DFT results

[HSE06 on r²SCAN geometries] low-density amorphous InGaZnO4 (5.53 g/cm³), Zn atom (bonded to 3 O; to 4 O without the defect; 2.58 Å from the defect) at an O vacancy holding two H (charge 0; as two H on metals; the missing O was bonded to 1 In, 1 Ga and 1 Zn; nearest metals Zn at 2.6 Å, In at 2.6 Å, Ga at 2.7 Å, Zn at 2.9 Å and Zn at 3.2 Å) (remark: such values missed their lab check; a learned potential made the glass): electric quadrupole interaction constant C_Q(⁶⁷Zn) = 47.3 MHz